Gd,Ti-codoped m-HfO₂ (P21/c), 12.5% Gd and 6.25% Ti per cation site, compensating V_O on 3.12% of O sites, stress-free, one quasi-random Hf26Gd4Ti2O62 cell | HSE06 (remark: not checked against measurements; 4f levels left out) | theoretical energy gap (counting any defect levels) 4.6 eV
perovskite-type BaTiO₃ with 2 Ta on the Ti sublattice and 1 vacancy on the Ba sublattice per 8 formula units, lowest arrangement found, stress-free, space group Cm | DD-PBE0 on r2SCAN+rVV10 geometries (remark: not checked against measurements) | theoretical energy gap 3.5 eV
perovskite modification of SrTiO₃, (111) film at -2% biaxial strain, space group P-1 | DD-PBE0 on r2SCAN+rVV10 geometries (remark: not checked against measurements) | theoretical energy gap 3.4 eV
tetragonal (P42/nmc) ZrO2 with Sc on 6.25% of the cation sites and compensating vacancies on 1.56% of the O sites, clamped to the polar phase's (111) plane at +3% biaxial strain, in its own lowest orientation, one quasi-random Zr30Sc2O63 cell | HSE06 on r2SCAN+rVV10 geometries (remark: not checked against measurements; the tetragonal cell is distorted, and is tetragonal only on average) | theoretical energy gap (counting any defect levels) 5.3 eV
wurtzite CdS, 180° domain wall, (101̄0) wall plane, the zigzag inversion boundary IDB*, at -3% biaxial strain across the polar axis | HSE06 on r2SCAN+rVV10 geometries (remark: not checked against measurements; small changes of the gap are unreliable) | theoretical energy gap (of a single domain, on the supercell's k-mesh) 2.1 eV | theoretical energy gap (with the walls, on the supercell's k-mesh) 2.1 eV | ΔE_VBM relative to a single domain 0.02 eV | conduction-band edge shift relative to a single domain 0.05 eV
antipolar Pbca-Hf₀.₅Zr₀.₅O₂ with 12.5% of the host cations replaced by boron and 3.12% of the oxygen sites left vacant to compensate, stress-free, one quasi-random Hf14Zr14B4O62 cell | r2SCAN (remark: not checked against measurements) | theoretical energy gap (counting any defect levels) 4.1 eV
180-degree domain wall lying in (010) in ferroelectric Pca21 Hf₀.₅Zr₀.₅O₂, with the tetragonal pattern kept and the polar layers in register, cations ordered in planes that alternate along c, at +2% biaxial strain across the polar axis | r2SCAN+rVV10 (remark: not checked against measurements) | theoretical energy gap (of a single domain, on the supercell's k-mesh) 4.5 eV | theoretical energy gap (with the walls, on the supercell's k-mesh) 4.5 eV | ΔE_VBM relative to a single domain 0.03 eV | conduction-band edge shift relative to a single domain 0.02 eV
zb-GaN:B with B on 4.17% of cation sites, stress-free, one quasi-random Ga46B2N48 cell | r2SCAN (remark: the same calculation in HSE06 missed its lab check) | theoretical energy gap (counting any defect levels) 2.3 eV
Cd-doped monoclinic Hf₀.₅Zr₀.₅O₂ (P21/c) with Cd on 3.12% of cation sites and charge-compensating vacancies on 1.56% of O sites, stress-free, one quasi-random Zr16Hf15CdO63 cell | HSE06 (remark: not checked against measurements) | theoretical energy gap (counting any defect levels) 5.2 eV
monoclinic (P21/c) HfO2 with Mo on 6.25% of the cation sites and compensating vacancies on 3.12% of the cation sites, stress-free, one quasi-random Hf29Mo2O64 cell | HSE06 on r2SCAN+rVV10 geometries (remark: not checked against measurements) | theoretical energy gap (counting any defect levels) 3.0 eV
rutile phase of TiO₂, (001) film at +2% biaxial strain, space group I-4 | HSE06 on r2SCAN+rVV10 geometries (remark: not checked against measurements; its symmetry isn't settled) | theoretical energy gap 3.5 eV
Be-doped, O-deficient tetragonal HfO₂ (P42/nmc) with Be on 3.12% of cation sites and compensating vacancies on 1.56% of O sites, stress-free, one quasi-random Hf31BeO63 cell | HSE06 (remark: not checked against measurements; the tetragonal cell is distorted, and is tetragonal only on average) | theoretical energy gap (counting any defect levels) 6.1 eV